Relaxed structures from a DFT study of interstitial P in Zn4SeS3 (P-43m)

They can include metastable forms and reference structures, such as a clean host or a free molecule. Learned potentials proposed many of the starting structures, and made any amorphous part.

A periodic cell (PS18Se6Zn24, atomic moments summing to 0.6 μB), relaxed in r2SCAN with forces of up to 0.18 eV/Å left:
49
Lattice="-5.4591 -5.4591 5.4591 -5.4591 5.4591 5.4591 -5.4591 0 -10.9182" pbc="T T T"
S -8.129 -0.001 -8.176
Zn -9.457 -1.396 -6.859
Zn -6.803 1.388 -6.858
Se -10.889 -0.019 -5.477
Se -5.419 -0.012 -5.471
S -8.173 2.687 -5.478
Se -10.905 5.444 -5.452
S -8.179 -2.757 -5.431
Zn -12.261 -1.394 -4.052
Zn -6.993 -1.22 -4.129
Zn -9.587 1.457 -4.082
Zn -12.306 4.042 -4.056
Zn -9.498 -4.125 -4.037
S -10.886 -2.772 -2.758
S -2.545 0.111 -2.762
S -13.632 -0.032 -2.737
S -8.294 0.121 -2.724
S -11.016 2.662 -2.709
S -5.415 2.682 -2.738
S -5.664 -1.673 -2.207
Zn -9.454 -1.479 -1.46
Zn -14.934 -1.386 -1.361
Zn -6.803 1.377 -1.389
Zn -12.319 1.308 -1.344
Zn -9.615 3.883 -1.349
Zn -3.722 -1.053 -1.198
Se -10.888 -0.161 -0.064
S -8.133 -2.807 -0.045
S -8.132 2.701 0.014
Se -5.362 0.172 0.178
Zn -6.741 -1.472 1.318
Zn -9.315 1.202 1.29
Zn -9.471 -4.072 1.389
Zn -12.302 -1.48 1.395
Zn -6.792 4.025 1.419
Zn -3.958 1.524 1.531
P -11.136 1.941 2.422
S -5.344 -2.726 2.703
S -13.812 -0.262 2.702
S -8.072 -0.135 2.709
S -5.435 2.76 2.809
Zn -9.47 -1.45 4.041
Zn -6.832 1.35 4.029
Zn -6.73 -3.982 4.074
Zn -12.507 1.063 4.061
S -8.146 2.713 5.431
S -8.117 -2.724 5.473
Se -10.866 -0.067 5.454
Zn -9.478 1.373 6.829

A periodic cell (PS18Se6Zn24, charge +2, atomic moments summing to 0.6 μB), relaxed in r2SCAN:
49
Lattice="-5.4591 -5.4591 5.4591 -5.4591 5.4591 5.4591 -5.4591 0 -10.9182" pbc="T T T"
S -7.966 -0.159 -8.17
Zn -9.445 -1.464 -6.859
Zn -6.755 1.395 -6.863
Se -10.879 0.015 -5.489
Se -5.433 -0.033 -5.456
S -8.134 2.686 -5.487
S -8.16 -2.754 -5.447
Zn -9.485 -4.08 -4.055
Zn -6.851 -1.404 -4.061
Zn -12.136 3.922 -4.099
Zn -12.28 -1.421 -4.019
Zn -9.438 1.396 -4.049
S -10.879 -2.736 -2.756
S -13.563 0.059 -2.77
S -5.489 -2.725 -2.693
S -8.183 -0.04 -2.72
S -2.793 0.05 -2.674
S -10.823 2.668 -2.719
S -5.535 2.663 -2.724
Zn -6.883 -4.076 -1.399
Zn -9.529 -1.402 -1.391
Zn -4.079 -1.428 -1.422
Zn -12.261 1.423 -1.38
Zn -6.932 1.4 -1.395
Zn -9.497 4.053 -1.402
Zn -14.721 -1.243 -1.281
S -8.216 -2.757 -0.009
Se -16.338 -0.011 -0.021
Se -10.939 -0.03 0.004
S -8.23 2.693 0.043
Se -5.486 0.025 0.056
Zn -3.5 1.021 1.101
Zn -7.08 4.223 1.294
Zn -9.563 -4.051 1.392
Zn -6.93 -1.476 1.409
Zn -12.325 -1.413 1.411
Zn -9.615 1.396 1.411
S -5.378 3.131 2.65
S -5.448 -2.697 2.729
S -8.405 -0.166 2.717
S -13.639 -0.02 2.732
P -5.476 1.148 2.703
Zn -6.785 -4.07 4.015
Zn -9.683 -1.54 4.118
Zn -7.386 1.01 4.361
S -8.105 -2.716 5.415
Se -10.933 0.009 5.48
S -8.232 2.745 5.496
Zn -9.552 1.401 6.905

A periodic cell (PS18Se6Zn24, charge +1), relaxed in r2SCAN with forces of up to 0.18 eV/Å left:
49
Lattice="-5.4591 -5.4591 5.4591 -5.4591 5.4591 5.4591 -5.4591 0 -10.9182" pbc="T T T"
Zn -6.814 -1.327 -9.462
S -8.154 0.027 -8.137
Zn -9.458 -1.391 -6.854
Zn -6.82 1.452 -6.855
S -8.162 -2.717 -5.459
Se -10.873 0.004 -5.465
Se -5.466 0.01 -5.481
S -8.161 2.742 -5.454
Zn -9.492 -4.018 -4.059
Zn -6.958 -1.283 -4.089
Zn -9.519 1.454 -4.058
Zn -12.249 -1.393 -4.045
S -10.872 -2.712 -2.715
S -5.58 -2.514 -2.692
S -13.541 -0.005 -2.716
S -8.264 0.032 -2.712
S -2.695 0.037 -2.733
S -5.558 2.59 -2.718
S -10.91 2.752 -2.721
Zn -9.498 -1.39 -1.36
Zn -14.891 -1.326 -1.362
Zn -4.037 -1.301 -1.38
Zn -12.265 1.414 -1.374
Zn -9.52 4.116 -1.448
Zn -6.957 1.331 -1.344
S -8.152 -2.859 -0.101
Se -16.333 0.017 0.025
S -8.162 2.851 -0.036
Se -10.874 0.036 0.051
Se -5.466 0.03 0.07
Zn -6.503 -1.817 1.172
Zn -9.738 1.767 1.299
Zn -9.521 -4.097 1.375
Zn -12.293 -1.405 1.395
Zn -6.816 4.152 1.379
Zn -4.033 1.391 1.503
S -8.46 -1.086 2.325
S -13.63 -0.009 2.673
S -5.369 2.864 2.72
S -5.29 -2.86 2.764
P -8.276 0.8 2.804
Zn -12.273 1.348 3.923
Zn -6.809 -4.077 4.072
Zn -6.643 1.617 4.206
Zn -9.731 -1.783 4.304
Se -10.819 0.045 5.394
S -8.123 -2.806 5.541
S -8.155 2.842 5.503
Zn -9.341 1.353 6.855

A periodic cell (PS36Se12Zn48, charge +1), relaxed in r2SCAN:
97
Lattice="5.4591 10.9182 5.4591 5.4591 5.4591 -10.9182 -5.4591 10.9182 -5.4591" pbc="T T T"
Zn 1.396 17.806 -14.978
S 2.669 16.354 -13.651
S 2.724 10.921 -13.644
Zn 4.054 12.324 -12.316
Zn 1.365 14.954 -12.316
Zn 3.952 17.678 -12.27
Se 5.442 5.499 -10.901
Se 0.015 10.946 -10.918
S -2.709 13.65 -10.901
S 2.72 13.653 -10.926
Se -0.002 16.38 -10.918
Se 5.447 16.356 -10.91
S 2.709 19.105 -10.913
Zn 4.063 9.5 -9.557
Zn 1.398 12.347 -9.514
Zn -1.389 14.995 -9.504
Zn 4.041 14.964 -9.523
Zn 6.809 17.738 -9.462
Zn 1.379 17.783 -9.511
Zn 4.06 20.425 -9.537
S 2.741 5.467 -8.19
S 5.45 8.198 -8.197
S 0.055 8.257 -8.207
S -2.735 10.93 -8.189
S 2.735 10.899 -8.247
S 0.006 13.668 -8.174
S 5.473 13.652 -8.208
S 2.724 16.383 -8.194
S 5.436 19.109 -8.18
S 2.781 21.83 -8.2
S 5.444 24.556 -8.21
S 8.154 16.41 -8.148
Zn 4.12 12.221 -6.967
Zn 4.069 6.866 -6.86
Zn 6.856 9.506 -6.879
Zn 1.445 9.557 -6.86
Zn -1.409 12.335 -6.873
Zn 1.412 15.004 -6.852
Zn 6.851 14.98 -6.859
Zn 4.021 17.778 -6.863
Zn 6.842 20.442 -6.862
Zn 1.373 20.488 -6.923
Zn 4.068 23.248 -6.852
S 2.742 13.514 -5.591
S 2.724 8.189 -5.467
Se -0.018 10.914 -5.484
Se 5.476 10.897 -5.468
S 8.187 13.649 -5.469
S -2.728 13.657 -5.464
S 8.169 19.105 -5.475
S 2.737 19.209 -5.524
Se 0.032 5.435 -5.44
S -2.748 8.253 -5.426
Se 0.006 16.41 -5.441
Se 5.437 16.381 -5.441
Zn 4.369 14.569 -4.308
Zn 1.172 18.116 -4.189
Zn 4.049 9.512 -4.078
Zn 1.386 12.267 -4.079
Zn 6.937 12.252 -4.089
Zn -1.411 14.99 -4.063
Zn 9.516 14.98 -4.074
Zn 4.071 20.488 -4.065
Zn 1.416 6.863 -4.042
Zn -1.401 9.558 -4.032
Zn 6.875 17.777 -4.047
S 2.386 15.25 -3.135
S 0.01 2.742 -2.724
S 2.736 5.468 -2.724
S -0.014 8.191 -2.742
S 5.443 8.199 -2.734
S 2.727 10.918 -2.736
S -0.138 13.51 -2.736
S 5.582 13.546 -2.692
P 2.662 17.149 -2.715
S -0.145 19.271 -2.7
Zn 1.409 4.077 -1.397
Zn 4.057 6.862 -1.398
Zn 1.38 9.512 -1.418
Zn 4.06 12.29 -1.405
Zn 6.915 14.982 -1.393
Zn -1.426 17.786 -1.433
Zn 1.374 20.5 -1.382
Zn 4.248 17.937 -1.24
Zn 1.135 14.592 -1.144
Se -0.002 5.464 -0.011
S 2.719 8.205 -0.021
Se 5.463 10.927 0.001
Se 0.015 16.389 -0.035
S 2.751 13.571 0.084
Zn 1.405 6.867 1.373
Zn 3.957 9.613 1.363
Zn 6.861 12.33 1.403
Zn 4.062 14.992 1.431
Zn 1.417 17.781 1.409
S 2.719 5.463 2.716
Zn 4.062 12.348 4.059

A periodic cell (PS36Se12Zn48, atomic moments summing to 0.5 μB), relaxed in r2SCAN:
97
Lattice="5.4591 10.9182 5.4591 5.4591 5.4591 -10.9182 -5.4591 10.9182 -5.4591" pbc="T T T"
S 2.647 16.354 -13.623
Zn 4.044 12.317 -12.331
Zn 1.347 14.937 -12.313
Zn 3.943 17.677 -12.26
Se 5.444 5.491 -10.913
Se 0 10.943 -10.93
S 2.716 13.642 -10.927
Se 5.44 16.345 -10.906
Se -0.025 16.371 -10.923
S 2.702 19.096 -10.897
Zn 4.069 9.486 -9.572
Zn 4.086 20.422 -9.551
Zn 1.39 12.332 -9.517
Zn -1.418 14.968 -9.524
Zn 4.037 14.955 -9.518
Zn 6.801 17.725 -9.457
Zn 1.365 17.765 -9.508
S 2.751 10.892 -8.269
S 5.451 8.188 -8.201
S 0.086 8.283 -8.195
S 5.479 13.641 -8.213
S -0.009 13.657 -8.186
S 2.714 16.368 -8.192
S 5.436 19.1 -8.177
S 2.775 21.833 -8.24
S 8.179 21.833 -8.195
S 5.436 24.544 -8.216
S 8.136 16.384 -8.147
Zn 4.117 12.215 -6.976
Zn 1.375 20.51 -6.953
Zn 4.049 6.859 -6.876
Zn 6.862 9.497 -6.88
Zn 1.461 9.575 -6.86
Zn -1.416 12.318 -6.876
Zn 4.017 17.772 -6.856
Zn 6.841 20.441 -6.863
Zn 4.044 23.234 -6.876
Zn 1.411 14.972 -6.836
Zn 6.833 14.969 -6.836
S 2.739 13.473 -5.626
S 2.732 19.242 -5.583
S 2.725 8.187 -5.466
Se -0.019 10.908 -5.481
Se 5.471 10.884 -5.479
S 8.198 13.64 -5.48
S -2.726 13.656 -5.467
S 8.168 19.093 -5.485
Se 0.025 5.44 -5.438
S -2.728 8.296 -5.368
Se 0.032 16.402 -5.425
Se 5.417 16.371 -5.427
Zn 4.263 14.609 -4.271
Zn 1.24 18.121 -4.197
Zn 4.041 9.516 -4.073
Zn -4.058 12.335 -4.065
Zn 1.37 12.299 -4.093
Zn 6.923 12.256 -4.114
Zn 9.515 14.978 -4.078
Zn 4.067 20.451 -4.077
Zn 1.418 6.855 -4.042
Zn -1.394 9.584 -3.989
Zn -1.378 14.971 -4.049
Zn 6.856 17.78 -4.043
S 2.439 15.272 -3.048
S 2.743 5.461 -2.72
S -0.004 8.188 -2.733
S 5.435 8.196 -2.739
S 2.715 10.929 -2.746
S -0.164 13.473 -2.724
S 5.573 13.536 -2.726
S 8.185 16.373 -2.739
P 2.691 17.244 -2.686
S -0.138 19.265 -2.715
S 2.722 21.831 -2.741
Zn 1.402 4.06 -1.409
Zn 4.081 6.844 -1.38
Zn 1.389 9.516 -1.418
Zn 4.049 12.316 -1.418
Zn 6.872 14.972 -1.417
Zn -1.398 17.776 -1.443
Zn 1.388 20.466 -1.38
Zn 1.208 14.612 -1.222
Zn 4.245 17.976 -1.22
Se 0.035 16.364 -0.054
Se 0 5.46 -0.021
S 2.724 8.198 -0.024
Se 5.445 10.925 -0.019
S 8.182 13.637 -0.005
S 2.739 13.54 0.107
Zn 1.414 6.856 1.372
Zn 3.963 9.602 1.371
Zn 6.85 12.306 1.392
Zn 4.048 14.975 1.412
Zn 1.42 17.778 1.379
S 2.727 5.45 2.714
S 5.461 13.644 2.725
Zn 4.046 12.322 4.04

A periodic cell (PS18Se6Zn24, atomic moments summing to 0.5 μB), relaxed in r2SCAN:
49
Lattice="-5.4591 -5.4591 5.4591 -5.4591 5.4591 5.4591 -5.4591 0 -10.9182" pbc="T T T"
Zn -6.859 1.398 -6.853
Se -5.444 0.036 -5.447
S -8.217 -2.492 -5.337
S -8.215 2.568 -5.324
Zn -9.389 -4.097 -4.126
Zn -6.859 -1.246 -3.957
Zn -9.597 1.354 -3.933
S -10.799 -2.891 -2.762
S -2.725 0.049 -2.824
S -5.469 -2.662 -2.739
S -10.828 2.932 -2.745
S -8.227 0.048 -2.628
S -13.341 -1.044 -2.467
Zn -4.075 -1.282 -1.486
Zn -6.858 -3.984 -1.408
Zn -9.601 -1.392 -1.427
Zn -6.873 1.491 -1.403
Zn -9.434 4.187 -1.398
Zn -12.21 1.818 -1.252
Se -10.985 0.073 -0.059
Se -5.496 0.052 -0.051
S -8.221 -2.671 -0.026
S -8.205 2.782 -0.005
Zn -12.325 -1.397 1.33
Zn -6.965 -1.267 1.348
Zn -9.591 1.45 1.35
Zn -9.527 -3.993 1.364
Zn -1.38 -1.299 1.354
Zn -4.079 1.413 1.359
Zn -6.858 4.083 1.381
S -10.936 -2.686 2.692
S -5.572 -2.532 2.689
S -13.552 0.031 2.699
S -2.741 0.047 2.706
S -8.296 0.059 2.701
S -5.568 2.638 2.691
Zn -6.823 -4.057 3.922
Zn -9.546 -1.373 4.026
Zn -4.107 -1.289 4.065
Zn -6.983 1.397 4.061
Zn -4.239 3.713 4.215
S -8.224 -2.821 5.313
Se -10.934 0.034 5.429
S -8.199 2.897 5.356
Se -5.562 0.044 5.504
Zn -6.692 -1.746 6.625
Zn -9.704 1.681 6.657
P -8.286 0.926 8.247
Se -10.847 0.036 10.816

A periodic cell (PS18Se6Zn24, charge +3), relaxed in HSE06 with forces of up to 0.11 eV/Å left:
49
Lattice="-5.4591 -5.4591 5.4591 -5.4591 5.4591 5.4591 -5.4591 0 -10.9182" pbc="T T T"
Zn -6.757 1.373 -7.008
S -8.133 2.855 -5.67
S -8.178 -2.659 -5.463
Se -5.492 0.058 -5.448
Zn -9.427 -4.137 -4.159
Zn -12.18 -1.491 -4.07
Zn -6.855 -1.343 -4.041
Zn -9.607 1.339 -3.941
S -10.784 -2.802 -2.808
S -10.833 2.909 -2.83
S -5.513 -2.707 -2.712
S -8.186 0.039 -2.719
S -2.75 -0.005 -2.73
S -5.351 2.625 -2.583
S -13.52 -0.164 -2.514
Zn -9.423 -1.498 -1.487
Zn -4.078 -1.382 -1.418
Zn -12.119 1.839 -1.367
Zn -6.831 -4.007 -1.3
Zn -6.874 1.367 -1.32
Zn -9.511 4.152 -1.341
P -13.278 -0.523 -0.445
Se -10.984 -0.1 -0.095
S -8.188 -2.699 0.039
Se -5.468 -0.041 0.008
Se -0.05 0.005 -0.044
S -8.28 2.697 -0.028
Zn -9.488 -4.072 1.382
Zn -6.884 -1.356 1.429
Zn -1.49 -1.342 1.352
Zn -4.049 1.354 1.35
Zn -6.976 4.054 1.365
Zn -9.5 1.518 1.526
Zn -11.986 -1.227 1.949
S -5.65 2.559 2.572
S -8.291 -0.028 2.721
S -2.745 0.018 2.73
S -5.512 -2.662 2.806
S -13.613 0.058 2.806
Zn -4.548 3.917 3.896
Zn -6.925 -4.044 4.039
Zn -4.07 -1.336 4.068
Zn -6.973 1.334 4.062
Zn -9.465 -1.413 4.17
S -8.149 -2.728 5.526
Se -10.926 -0.035 5.519
Se -5.472 0.059 5.468
S -8.213 2.726 5.457
Zn -9.784 1.668 6.714

A periodic cell (PS18Se6Zn24, charge +2, net moment 1 μB), relaxed in HSE06:
49
Lattice="-5.4591 -5.4591 5.4591 -5.4591 5.4591 5.4591 -5.4591 0 -10.9182" pbc="T T T"
Zn -6.882 1.342 -6.827
Se -5.44 -0.001 -5.439
S -8.226 2.63 -5.411
S -8.358 -2.365 -5.215
Zn -12.186 -1.627 -4.165
Zn -9.483 -4.133 -4.065
Zn -9.553 1.3 -4.012
Zn -6.795 -1.226 -3.872
S -10.827 2.896 -2.797
S -10.899 -2.86 -2.722
S -5.473 -2.734 -2.705
S -2.74 -0.038 -2.719
S -5.444 2.673 -2.686
S -8.22 0.052 -2.605
Zn -9.435 -1.568 -1.492
Zn -4.059 -1.411 -1.379
Zn -9.419 4.172 -1.392
Zn -6.799 -4.083 -1.339
Zn -6.845 1.414 -1.308
Zn -12.235 2.454 -1.178
P -13.077 0.216 -0.842
Se -10.948 -0.163 -0.115
S -8.176 -2.776 0.019
Se -5.47 -0.044 0.01
S -8.223 2.745 0.002
Zn -1.43 -1.319 1.333
Zn -9.498 -4.082 1.428
Zn -6.867 -1.417 1.398
Zn -4.076 1.364 1.372
Zn -9.53 1.48 1.422
Zn -6.886 4.044 1.423
Zn -12.341 -1.554 1.495
S -13.544 0.02 2.711
S -8.284 -0.04 2.661
S -2.744 0.003 2.724
S -5.556 2.607 2.691
S -5.465 -2.719 2.772
Zn -6.887 -4.088 4.024
Zn -4.181 -1.253 4.038
Zn -6.996 1.351 4.027
Zn -9.528 -1.421 4.068
Zn -4.263 3.781 4.132
S -8.207 -2.786 5.431
Se -10.884 -0.047 5.522
Se -5.578 0.046 5.49
S -8.194 2.718 5.488
Zn -9.585 1.477 6.847
S -8.186 -0.313 8.146
Se -10.897 0.005 10.858

A periodic cell (PS18Se6Zn24, charge +1), relaxed in HSE06:
49
Lattice="-5.4591 -5.4591 5.4591 -5.4591 5.4591 5.4591 -5.4591 0 -10.9182" pbc="T T T"
Zn -6.867 1.36 -6.838
Se -5.432 0.029 -5.424
S -8.228 2.611 -5.413
S -8.334 -2.287 -5.215
Zn -9.398 -4.121 -4.155
Zn -12.2 -1.628 -4.143
Zn -9.574 1.33 -3.998
Zn -6.795 -1.202 -3.865
S -10.868 -2.885 -2.753
S -10.788 2.989 -2.824
S -5.461 -2.733 -2.719
S -2.742 -0.039 -2.709
S -5.461 2.651 -2.653
S -8.237 0.064 -2.589
Zn -9.449 -1.573 -1.484
Zn -4.061 -1.424 -1.37
Zn -9.412 4.208 -1.378
Zn -6.785 -4.076 -1.345
Zn -6.871 1.408 -1.28
Zn -12.303 2.415 -1.322
P -13.016 0.331 -0.896
S -8.161 -2.779 0.028
Se -10.938 -0.266 -0.042
Se -5.473 -0.051 0.022
S -8.243 2.751 0.018
Zn -1.432 -1.289 1.318
Zn -9.598 1.412 1.35
Zn -9.499 -4.066 1.446
Zn -6.858 -1.43 1.421
Zn -4.09 1.377 1.38
Zn -6.891 4.034 1.431
Zn -12.351 -1.569 1.489
S -13.529 0.03 2.715
S -8.299 -0.046 2.664
S -2.752 0.018 2.723
S -5.581 2.595 2.709
S -5.431 -2.732 2.769
Zn -6.873 -4.084 4.019
Zn -7.023 1.347 4.041
Zn -9.542 -1.428 4.076
Zn -4.181 -1.238 4.064
Zn -4.229 3.793 4.122
S -8.208 -2.793 5.424
Se -10.89 -0.045 5.532
Se -5.6 0.054 5.506
S -8.211 2.711 5.515
Zn -9.509 1.377 6.917
S -8.248 -0.4 8.131
Se -10.897 0.008 10.841

A periodic cell (PS18Se6Zn24, net moment 1 μB), relaxed in HSE06 with forces of up to 0.11 eV/Å left:
49
Lattice="-5.4591 -5.4591 5.4591 -5.4591 5.4591 5.4591 -5.4591 0 -10.9182" pbc="T T T"
Zn -9.481 -1.479 -6.873
Zn -6.941 1.286 -6.905
S -8.149 -2.909 -5.59
S -8.14 2.81 -5.612
Se -10.862 -0.052 -5.467
Se -5.461 -0.013 -5.48
Zn -6.665 -1.684 -4.286
Zn -9.685 1.712 -4.333
Zn -9.486 -4.143 -4.11
Zn -12.264 -1.47 -4.071
Zn -4.072 1.253 -3.952
S -10.98 -2.927 -2.775
S -11.025 2.857 -2.791
P -8.018 -0.936 -2.61
S -2.731 -0.06 -2.623
S -8.536 1.02 -2.471
Zn -12.219 1.299 -1.529
Zn -4.104 -1.511 -1.438
Zn -9.52 4.061 -1.424
Zn -6.698 1.717 -1.253
Zn -9.611 -1.836 -1.235
Se -10.831 -0.087 -0.085
Se -5.516 -0.047 -0.087
S -8.138 -2.99 0.133
S -8.19 2.854 0.116
Zn -12.269 -1.404 1.343
Zn -1.49 -1.341 1.319
Zn -9.4 1.267 1.333
Zn -4.114 1.364 1.323
Zn -6.836 -1.494 1.359
Zn -6.831 4.108 1.489
S -5.428 -2.777 2.711
S -10.812 -2.665 2.697
S -13.614 -0.059 2.693
S -8.081 -0.068 2.703
S -2.828 -0.029 2.672
S -10.82 2.518 2.679
S -5.442 2.693 2.711
Zn -6.813 1.351 4.045
Zn -6.833 -4.066 4.058
Zn -9.421 -1.393 4.056
Zn -12.271 1.289 4.052
S -8.178 2.686 5.412
Se -5.443 5.413 5.4
S -8.162 -2.768 5.452
Se -10.863 -0.069 5.473
Zn -9.488 1.382 6.821
S -8.139 -0.034 8.081
Zn -9.497 -1.368 9.397

A periodic cell (PS18Se6Zn24, charge -1), relaxed in HSE06 with forces of up to 0.13 eV/Å left:
49
Lattice="-5.4591 -5.4591 5.4591 -5.4591 5.4591 5.4591 -5.4591 0 -10.9182" pbc="T T T"
Zn -6.833 -1.311 -9.496
S -8.156 0.056 -8.158
Zn -9.465 -1.385 -6.874
Zn -6.817 1.443 -6.849
Se -10.895 -5.401 -5.469
S -8.143 -2.701 -5.467
Se -10.846 0.018 -5.46
S -8.173 2.754 -5.48
Se -5.439 0.059 -5.441
Zn -9.475 -4.024 -4.075
Zn -12.239 -1.393 -4.067
Zn -6.918 -1.278 -4.07
Zn -9.515 1.464 -4.057
S -10.87 -2.718 -2.727
S -5.577 -2.538 -2.692
S -13.518 0.011 -2.727
S -8.259 0.036 -2.711
S -2.749 0.056 -2.685
S -5.574 2.666 -2.659
S -10.908 2.789 -2.729
Zn -14.907 -1.308 -1.395
Zn -4.057 -1.336 -1.363
Zn -12.228 1.408 -1.364
Zn -9.507 4.136 -1.413
Zn -9.468 -1.422 -1.338
Zn -6.964 1.388 -1.35
S -8.138 -2.95 -0.21
Se -5.44 0.083 0.028
S -8.216 2.821 -0.004
Se -10.84 0.03 0.054
Zn -6.48 -1.773 1.098
Zn -9.497 -3.957 1.439
Zn -12.251 -1.434 1.377
Zn -4.027 1.447 1.452
Zn -9.586 1.641 1.462
Zn -6.915 4.075 1.482
S -8.359 -1.238 2.122
S -13.629 -0.046 2.63
S -5.25 -2.848 2.732
S -5.373 2.831 2.755
P -8.573 0.556 3.188
Zn -12.216 1.266 3.911
Zn -6.839 -3.989 4.026
Zn -6.727 1.495 4.09
Zn -9.579 -1.447 4.187
S -8.138 -2.733 5.515
S -8.142 2.833 5.504
Se -10.984 -0.018 5.556
Zn -9.37 1.323 6.784

A periodic cell (PS18Se6Zn24, charge -3), relaxed in HSE06 with forces of up to 0.16 eV/Å left:
49
Lattice="-5.4591 -5.4591 5.4591 -5.4591 5.4591 5.4591 -5.4591 0 -10.9182" pbc="T T T"
Zn -6.746 1.389 -6.863
S -8.423 -2.672 -6.132
S -8.184 2.668 -5.53
Se -5.508 -0.082 -5.369
Zn -9.235 -3.976 -4.255
Zn -9.477 1.345 -4.109
Zn -12.117 4.075 -3.923
Zn -6.568 -1.388 -3.566
S -10.868 -2.82 -2.875
S -8.18 0.066 -2.653
S -2.565 0.204 -2.708
S -10.928 2.522 -2.706
S -5.487 2.697 -2.705
S -4.887 -2.372 -2.212
Zn -9.517 -1.501 -1.512
Zn -12.448 1.25 -1.463
Zn -6.94 1.498 -1.299
Zn -3.622 -1.028 -1.069
Zn -9.667 3.697 -1.138
Se -10.981 -0.198 -0.126
S -8.247 -2.771 -0.028
Se -16.283 0.024 0.019
Se -5.46 0.129 0.079
S -8.295 2.537 0.286
Zn -7.039 -1.311 1.295
Zn -9.552 -4.068 1.4
Zn -4.068 1.576 1.384
Zn -6.958 4.062 1.415
Zn -12.427 -1.404 1.453
Zn -10.113 1.458 1.604
P -12.537 1.881 1.775
S -5.561 -2.619 2.508
S -2.635 0.182 2.573
S -8.331 0.039 2.705
S -5.524 2.761 2.765
S -13.913 -0.526 2.933
Zn -4.132 -1.203 3.656
Zn -12.497 1.247 3.941
Zn -9.561 -1.39 4.032
Zn -6.973 1.403 4.048
Zn -4.058 4.041 4.049
Zn -6.655 -3.936 4.057
Se -5.451 0.002 5.342
S -8.156 -2.7 5.375
Se -10.994 -0.024 5.435
S -8.02 2.767 5.647
Zn -6.787 -1.438 6.783
Zn -9.565 1.423 6.791
S -8.26 -0.133 8.026

A periodic cell (PS18Se6Zn24, charge -2, net moment 1 μB), relaxed in HSE06 with forces of up to 0.18 eV/Å left:
49
Lattice="-5.4591 -5.4591 5.4591 -5.4591 5.4591 5.4591 -5.4591 0 -10.9182" pbc="T T T"
Zn -6.875 1.394 -6.761
S -8.564 -3.035 -6.306
Se -10.862 -0.024 -5.473
Se -10.864 -5.433 -5.385
Se -5.489 -0.017 -5.355
S -8.2 2.735 -5.429
P -7.598 -3.283 -4.252
Zn -9.475 1.394 -4.039
Zn -12.231 4.063 -3.976
Zn -9.547 -4.235 -3.663
Zn -6.769 -1.28 -3.731
S -2.622 0.083 -2.705
S -10.891 2.643 -2.706
S -11.014 -2.734 -2.638
S -8.197 0.142 -2.567
S -5.129 -2.571 -2.495
Zn -6.974 -3.951 -1.778
Zn -12.296 1.202 -1.578
Zn -14.97 -1.375 -1.364
Zn -9.516 -1.424 -1.393
Zn -6.817 1.503 -1.313
Zn -3.8 -1.282 -1.229
Zn -9.635 3.815 -1.143
S -8.183 -2.769 -0.06
Se -10.924 -0.042 0.019
Se -5.42 0.043 0.036
S -8.159 2.658 0.193
Zn -6.958 -1.377 1.305
Zn -9.469 -4.045 1.402
Zn -4.056 1.509 1.383
Zn -6.814 4.131 1.399
Zn -12.359 -1.382 1.462
Zn -9.62 1.405 1.514
S -5.543 -2.67 2.575
S -2.673 0.139 2.645
S -10.883 -2.728 2.737
S -8.185 -0.002 2.755
S -5.463 2.756 2.767
S -13.759 -0.399 2.99
Zn -4.112 -1.24 3.79
Zn -6.715 -4.009 4.055
Zn -9.545 -1.352 4.079
Zn -6.853 1.396 4.089
S -8.174 -2.738 5.37
Se -10.991 0.076 5.37
S -8.083 2.712 5.589
Zn -6.818 -1.506 6.773
Zn -9.55 1.371 6.847
S -8.218 -0.18 8.038

A periodic cell (PS18Se6Zn24, charge +5), relaxed in HSE06:
49
Lattice="-5.4591 -5.4591 5.4591 -5.4591 5.4591 5.4591 -5.4591 0 -10.9182" pbc="T T T"
Zn -6.996 -1.53 -9.333
S -8.181 0.056 -8.188
Zn -9.397 3.877 -6.882
Zn -6.907 1.246 -6.697
S -8.126 2.723 -5.417
Se -5.476 -0.042 -5.34
Se -10.925 0.076 -5.345
Se -10.823 -5.379 -5.224
S -8.38 -2.979 -5.073
Zn -9.417 1.413 -4.01
Zn -4.107 1.398 -3.935
P -9.535 -4.143 -3.847
Zn -6.715 -1.257 -3.726
S -10.776 -2.916 -2.69
S -5.5 2.747 -2.654
S -10.861 2.759 -2.723
S -8.207 0.031 -2.613
S -2.734 0.006 -2.649
Zn -11.903 1.071 -1.664
Zn -14.895 1.427 -1.424
Zn -6.801 -3.94 -1.27
Zn -4.078 -1.359 -1.341
Zn -6.85 1.435 -1.297
Zn -9.371 -1.378 -1.23
Zn -9.607 3.965 -1.201
S -8.203 -2.786 0.121
Se -10.863 -0.032 0.093
Se -5.454 0.011 0.064
S -8.167 2.754 0.075
Zn -7.025 -1.238 1.316
Zn -12.255 -1.448 1.406
Zn -4.132 1.456 1.431
Zn -9.465 1.438 1.466
Zn -6.886 4.087 1.482
S -5.416 -2.786 2.751
S -8.187 0.024 2.812
S -13.793 0.099 2.775
S -10.877 2.702 2.814
S -5.478 2.771 2.808
Zn -4.388 -1.013 3.81
Zn -7.068 -3.927 4.034
Zn -9.554 -1.36 4.058
Zn -6.868 1.425 4.097
S -8.252 -2.696 5.513
Se -10.993 -0.05 5.458
S -8.147 2.795 5.458
Zn -9.527 1.397 6.59
Zn -6.722 -1.564 6.713
S -8.181 -0.017 8.16
